First-principles data

[PBEsol on r²SCAN geometries] an extra Ag atom in amorphous silicon oxycarbide with 9% C and no H, Fermi level at mid-gap (remark: not checked against measurements; the glass is a bond-switching model): minimum-energy charge state q = 1 e
[HSE06 on r²SCAN geometries] interstitial Ru in amorphous ZnSnO3, Fermi level at mid-gap (remark: not checked against measurements; a learned potential made the glass; the cell was lower at charge +3, which isn't counted; charge or spin leaves the guest in some cells; an electronic state is unsure; this method may prefer other sites): minimum-energy charge state q = 4 e
[HSE06 on r²SCAN geometries] Si (Fd-3m), Ag on an interstitial site at the Frank sessile partial dislocation of interstitial type, Burgers vector 1/3⟨111⟩, line along ⟨110⟩, fault plane (111), core structure: 5/7 ring, with every atom fourfold, one defect per 15.4 Å of line (remark: not checked against measurements): stable q (core site, E_F − E_V = E_g/2) = 1 e, thermodynamically stable defect charge state in bulk, midgap Fermi level = 1 e, charge transition level ε(+1/0) at the dislocation core, relative to the bulk VBM = 0.59 eV
[DFT (r2SCAN)] interstitial Li in amorphous HfAl2O5, Fermi level at mid-gap (remark: not checked against measurements; a learned potential made the glass): minimum-energy charge state q = 1 e
[HSE06 on r²SCAN geometries] Ge (Fd-3m), Ni on an interstitial site at the Shockley partial with a 30° angle between Burgers vector and dislocation line, Burgers vector 1/6⟨112⟩, line along ⟨110⟩, glide plane (111), core structure: glide set, with its core atoms paired along the line, one defect per 16.1 Å of line (remark: not checked against measurements; an electronic state is unsure): stable q (core site, E_F − E_V = E_g/2) = 0.00 e, thermodynamically stable defect charge state in bulk, midgap Fermi level = 0.00 e
[PBEsol on r²SCAN geometries] extra Co atom in PSG with P:Si = 1:8, Fermi level at mid-gap (remark: not checked against measurements; the glass is a bond-switching model): minimum-energy charge state q = 1 e
[HSE06 on r²SCAN geometries] AsGa (F-43m), Mn_Ga at the Ga core of the Lomer edge dislocation, Burgers vector 1/2⟨110⟩, line along ⟨110⟩, glide plane (001), core structure: 5/7 ring, one defect per 16.0 Å of line (remark: not checked against measurements; the crystal between the cell's cores is strongly sheared): thermodynamically stable defect charge state at the core, E_F at 47% of the band gap above the VBM = -1 e, ground-state charge of the defect in bulk material away from the dislocation, Fermi level 47% of the gap above the valence band edge = -1 e, Fermi level above the bulk VBM at which the defect in the bulk changes between charge states 0 and -1 = 0.09 eV
[r²SCAN+rVV10 on r²SCAN geometries] an extra Ir atom in amorphous Ta2O5, Fermi level at mid-gap (remark: not checked against measurements; a learned potential made the glass): minimum-energy charge state q = 3 e
[HSE06 on r²SCAN geometries] GaN (P6_3mc), B_Ga at a c-type screw threading dislocation, Burgers vector [0001], line along [0001], lowest core structure found, one defect per 10.4 Å of line (remark: not checked against measurements): stable q (core site, E_F − E_V = E_g/2) = 2 e, thermodynamically stable defect charge state in bulk, midgap Fermi level = 0.00 e, charge transition level ε(+2/0) at the dislocation core, relative to the bulk VBM = 1.84 eV, charge transition level ε(0/-2) at the dislocation core, relative to the bulk VBM = 2.78 eV
[DD-PBE0 on r²SCAN geometries] interstitial K in amorphous Y2Si2O7, Fermi level at mid-gap (remark: not checked against measurements; a learned potential made the glass): minimum-energy charge state q = 1 e
[HSE06 on r²SCAN geometries] InP (F-43m), Fe_In substitutional defect at a 90° Shockley partial with In core, Burgers vector 1/6⟨112⟩, line along ⟨110⟩, glide plane (111), core structure: glide set, with the double-period reconstruction, one defect per 16.7 Å of line (remark: not checked against measurements): thermodynamically stable defect charge state at the core, E_F at 64% of the band gap above the VBM = 1 e, ground-state charge of the defect in bulk material away from the dislocation, Fermi level 64% of the gap above the valence band edge = -1 e, Fermi level above the bulk VBM at which the defect in the bulk changes between charge states 0 and -1 = 0.62 eV
[HSE06 on r²SCAN geometries] AlAs (F-43m), Mg on Al's site at the Al core of the 30° Shockley partial, Burgers vector 1/6⟨112⟩, line along ⟨110⟩, glide plane (111), core structure: glide set, with its core atoms paired along the line, one defect per 16.1 Å of line (remark: not checked against measurements): stable q (core site, E_F − E_V = E_g/2) = 1 e, thermodynamically stable defect charge state in bulk, midgap Fermi level = -1 e